Formula & Space group & Functional & Hole eff. mass (directional harmonic avg.) [m₀] \\
\hline
ZrTiNi$_{2}$InSb & No. 43 & r²SCAN+rVV10 & 0.854 \\